[TASK] hexagonal Al3Li2NiZr3 (space group P-62m): density of states within about 0.4 eV of the Fermi level = 0.446 states/eV per atom
[DFT (PBEsol)] CeNiAs (space group P-6m2): lattice constant a = 4.060 Å, lattice constant c = 3.877 Å
[WC] trigonal HfN4Nb2V (space group P3m1), neutral niobium on the vanadium site (Nb_V), 32-atom simulation cell: density of states within about 0.4 eV of the Fermi level = 0.295 states/eV per atom
[DFT-LDA] CsNaHgTe2 (space group I-4m2), neutral Na-on-Hg antisite, 45-atom cell: calculated widest gap near the Fermi level = 0.532 eV, calculated gap between filled and empty levels = 0.000 eV
[MACE-MPA-0 (machine-learned potential)] tetragonal B2CRh2Th (space group I4/mmm): energy of formation = -0.69 eV/atom
[HSEsol] orthorhombic Cs2Pt3Te4 (space group Fmmm): calculated band gap = 1.80 eV
[DFT (PBEsol)] InGa3Al2N6 (space group C2), (100) surface, 14.4 Å film: ionization energy = 5.79 eV
[MACE-MPA-0 (machine-learned potential)] tetragonal Ge3Mg4Sr (space group P4/mmm), barium substitutional on strontium (BaSr), 1 in every 4 substituted: substitution energy = -0.12 eV
[DFT (PBEsol)] trigonal Au2Pt (space group P-3m1), neutral oxygen at an interstitial site (O_i), 27-atom simulation cell: density of states within about 0.4 eV of the Fermi level = 0.451 states/eV per atom
[SOGGA] TiZnBi, (001) film, about 14 Å thick ({001} on the underlying tetragonal axes), with Sn for the outermost Bi: density of states within about 0.2 eV of the Fermi level = 0.640 states/eV per atom
[HSE06 hybrid DFT] Ti4Nb4Rh (space group I4/mmm): calculated band gap = 0.00 eV
[r2SCAN+D3(BJ)] WMo4S4Se6 (space group Cm) (remark: doubtful): mean electron mass = 0.66 m_e
[DFT (PBEsol)] orthorhombic Co5CuTi6 (space group Immm), gallium substitutional on cobalt (GaCo) (site 2 of 3), 1 in every 10 substituted (remark: doubtful: it relaxed to a cell whose proportions differ from the given one's by over 8%): density of states within about 0.4 eV of the Fermi level = 1.121 states/eV per atom, spin polarisation near the Fermi level = 10.37 %, net spin moment of the cell = 5.666 μB, largest spin moment on one atom = 0.884 μB
[SevenNet-l3i5 (machine-learned potential)] hexagonal AlCo3Hf2(10-10) slab (space group P63/mmc), 4.3 Å thick: surface energy = 2.21 J/m2
[WC] orthorhombic Ca2OS3Zn2 (space group Pmm2): mean electron mass = 0.27 m_e
[DFT-LDA] rhombohedral AlBaPdZn(11-20) slab (space group R3m), 10.9 Å thick (remark: doubtful: it includes the strain energy of another functional's geometry): surface energy = 0.98 J/m2
[HSEsol] orthorhombic Ag2Se3Sn(010) slab (space group Cmc21), 7.3 Å thick: calculated smallest direct gap = 1.605 eV
[vdW-DF-cx] orthorhombic GaIr16Nb4Si11Y8 (space group Imm2): density of states within about 0.4 eV of the Fermi level = 0.566 states/eV per atom
[r2SCAN+SOC] triclinic GeSi2Sn (space group P1), neutral germanium on the silicon site (GeSi) (next to 3 Ge and 1 Sn), vs. pure elements, 32 atoms/cell (remark: doubtful: it includes the strain energy of another functional's geometry): defect formation energy = -0.11 eV
[DFT-LDA] Ba2TiMnSe6, (10-10) film, about 12 Å thick (remark: not the ground state): density of states within about 0.2 eV of the Fermi level = 0.315 states/eV per atom, spin polarisation near the Fermi level = -5.26 %, largest spin moment on one atom = 2.548 μB
[HSE06 hybrid DFT] triclinic AlGaLi2SeTe3 (space group P1): calculated band gap = 2.73 eV
[HSE06 hybrid DFT] Au2Ni4Sn7, (001)-cut slab, thickness ≈ 8 Å, indices referred to the ordered cell, In substituted for the outermost Sn: calculated band gap = 0.00 eV
[PET-MAD-S 1.6 (machine-learned potential)] orthorhombic PdPtSi2 (space group Pmc21): energy of formation = -0.61 eV/atom
[PET-OMAD-S (machine-learned potential)] SrCa8Mg4 (space group I4/mmm): elastic constant C44 = 9.54 GPa, Poisson's ratio (Hill average) = 0.266